Calculated properties

When gaseous RhHCl (name: chlorohydridorhodium) is calculated with ωB97X-D3(BJ), the Rh partial atomic charge (Hirshfeld) is 0.36 e, the H partial atomic charge (Hirshfeld) is -0.06 e, the Cl partial atomic charge (Hirshfeld) is -0.31 e, the Hirshfeld ρs(Rh) is 0.99, the Hirshfeld ρs(H) is -0.01 and the Hirshfeld ρs(Cl) is 0.02.

We ran ωB97M-V//r2SCAN+rVV10 on BF₃ on amorphous InGaZnO₄ with 6.9 OH/nm² (coverage 0.86 per nm², intact) (remark: not checked against measurements; partly dissociated, with a bond stretched by over 18%; one small patch, and a learned potential made the glass; the surface is metastable, as it has a lower form; a bond of the surface opens) and found that its binding energy to the surface (negative if bound) is -1.91 eV.

We ran r2SCAN+rVV10 on an isolated slab with 4 metal-atom layers built from bulk ferroelectric Pca21 Hf₀.₅Zr₀.₅O₂ in the (100) orientation (polar axis c, Hf and Zr in alternate planes, in-plane lattice relaxed, with areas as cut, bare, faces named by its polarization as cut) (remark: not checked against measurements; the film left that phase as it relaxed, and what it became depends on the search) and found that its slab energy in excess of the bulk crystal divided by the total area of both surfaces is 1.338 J/m2, its ΔE_tot w.r.t. the bulk P21/c phase is 571.1 meV per cation and its vacuum-level shift on going from the negatively to the positively polarised face is 0.01 eV.

We ran TASK on r2SCAN geometries on Si (Fd-3m) with Ga on 1.56% of the Si sites (7.7×10²⁰ cm⁻³) (periodic array of neutral dopants, at the undoped r2SCAN lattice, no spin-orbit coupling) (remark: not checked against measurements) and found that its host-core-aligned shift of the valence band maximum (VBM) with doping is 0.140 eV, its unfolded spectral weight of the valence band maximum is 95 %, its Ga contribution to the valence band maximum is 5.2 %, its EC(doped) − EC(undoped) with the host cores aligned is 0.065 eV, its Bloch character retained by the conduction band edge is 99 % and its atom-projected weight of Ga at the conduction band edge EC is 1.3 %.

When a Pt atom occupying a Ga lattice site (Pt_Ga) in hexagonal GaN (net spin 2 μB at charge -1 and 1 μB at charge -2) is calculated with HISS (remark: such values missed their lab check), the E_abs for electron photoemission to the conduction band from q = -2 (vertical) is 1.45 eV and the vertical transition energy for radiative hole capture, initial charge state -2 is 2.61 eV.

We ran PBEsol ΔSCF on r2SCAN+rVV10 geometries on a Cl atom (in Cl4Ta; bonded to Ta, and to Ru of the surface; one of 3 alike) of the adsorbed product of the step TaCl5 → TaCl4* + Cl* on clean Ru(0001) (coverage 0.99 per nm²) (remark: its lab check passed, but had no case like this; the product may have lower forms) and found that its binding energy of the Cl 2p3/2 photoemission line (zero at the Fermi level, calibrated using one measured line) is 198.88 eV.

When tetragonal (P42/nmc) Hf0.5Zr0.5O2 with Er on 12.5% of the cation sites and compensating vacancies on 3.12% of the O sites (stress-free, one quasi-random Hf14Zr14Er4O62 cell) is calculated with DFT (PBEsol) (remark: the same calculation in r2SCAN+rVV10 missed its lab check), the mean static relative permittivity at constant strain is 33.0, the minimum principal static dielectric constant (clamped, constant strain) is 27.1, the intermediate principal static dielectric constant (strain-clamped) is 34.8 and the ε_max^S (static, largest principal value) is 37.3.

When the gas-phase dissociative electron attachment e⁻ + Te(tBu)F → TeF⁻ + tBu is calculated with ωB97M-V//ωB97X-D3(BJ) (remark: not checked against measurements), the thermochemical threshold Eth(0 K) is -0.02 eV.

We ran PBE0-D4//rev-vdW-DF2 on solid Mo(C11H19N2)2(NtBu)O (C11H19N2 has SMILES CC(C)(C)c1cc(C(C)(C)C)[n-]n1) (molecular crystal, space group P-1, 2 formula units per primitive cell) (remark: the same calculation in rev-vdW-DF2 missed its lab check on differences between like compounds) and found that its sublimation energy at 0 K without ZPE is 132.8 kJ mol⁻¹, its heat of sublimation at 298 K (approximated as static energy − 2RT) is 127.9 kJ mol⁻¹ and its D4 dispersion contribution to the static sublimation energy is 163.2 kJ mol⁻¹.

We ran transition-state theory on r2SCAN+rVV10 on the reaction Ru(C6H6)(chd·H)* + H2 → Ru(chd·H)(H2)* + C6H6 (with further changes of bonds) on methylated amorphous SiO2 (a model of SiOCH), with 2.8 Si-CH3 and 1.4 OH per nm², carrying the product of O-H* + Ru(C6H6)(chd) → O-Ru(C6H6)(chd·H)* (1.45 nm² cell, gas at 10 Pa) (remark: not checked against measurements; a lower path may exist; one patch of a glass that a learned potential made; other bonds change too; the slab may have a lower form) and found that its decadic logarithm of the reverse reaction rate constant, k in s⁻¹, at 250 °C is 8.4.

We ran r2SCAN ΔSCF on r2SCAN+rVV10 geometries on a Ga atom (in C2H6Ga; bonded to 2 C, and to N of the surface) of the adsorbed product of the step N-H* + GaMe3 → N-GaMe2* + CH4 on β-Si3N4(0001) with 6.0 NH2 and 6.0 NH per nm² (coverage 0.67 per nm²) (remark: its lab check passed, but had no case like this; its calibration, in a metal, may not carry over; the product may have lower forms) and found that its Ga 2p3/2 binding energy (referenced to the vacuum level of the adsorbate-free surface, calibrated to one measured line) is 1121.62 eV.

We ran binary-encounter-Bethe (BEB) theory on Hartree-Fock orbitals with an ωB97M-V threshold on gaseous B(OMe)3 (name: trimethoxyborane) (remark: not checked against measurements) and found that its total electron ionization cross section at 100 eV is 14.1 Å², its total electron ionization cross section at 200 eV is 11.8 Å², its total electron ionization cross section at 500 eV is 7.18 Å² and its total electron ionization cross section at 1000 eV is 4.42 Å².

When a Mo atom (in C5MoO5; bonded to 5 C, and to Si and 2 Ni of the surface) of reacted Mo(CO)6 (split into C5MoO5 (on Ni and Si) and CO (on Ni)) on bare NiSi(010), in the setting Pnma, whose b is the shortest axis (coverage 0.89 per nm²) is calculated with RPBE ΔSCF on r2SCAN+rVV10 geometries (remark: not checked against measurements; the thin slab distorts; the surface is metastable, as it has a lower form; other products may be lower; less sure for a transition metal in a compound), the vacuum-referenced Mo 3d5/2 binding-energy shift from Mo bonded to 6 C in gas-phase molybdenum hexacarbonyl (using the adsorbate-free surface's work function) is -2.05 eV.

We ran r2SCAN+rVV10 on a Co adatom on Ta(110) (remark: functionals disagree on its spin) and found that its nearest-neighbor Ta distance at the lowest-energy site is 2.45 Å, its vertical adatom height in the most favourable adsorption site, referenced to the clean surface's outermost atom is 1.70 Å, its Bader charge at the preferred adsorption site is -0.57 e and its absolute Hirshfeld spin moment of the adatom at its most stable site is 1.69 μB.

We ran RPBE + transition-state theory with r2SCAN vibrations on a vacant Y site (Va_Y) in cubic Al₂Y (Fd-3m, no. 227) (remark: the same calculation in r2SCAN missed its lab check on diffusion in compounds) and found that its log₁₀ of the defect's own diffusivity (cm²/s, not multiplied by defect concentration) at 300 °C is -7.5.

We ran rev-vdW-DF2 on Ir(C₂H₄) on Ir(111) with 9.7 preadsorbed Zn atoms per nm² (1.03 nm² cell) and found that its shortest Ir–Zn bond length between adsorbate and surface is 2.62 Å, its shortest Ir_ads–Ir_surf distance is 2.70 Å, its maximum Ir–C bond distance in the adsorbate is 2.18 Å, its d_C–H of the adsorbed species is 1.09 Å and its C–C bond length in the adsorbate is 1.42 Å.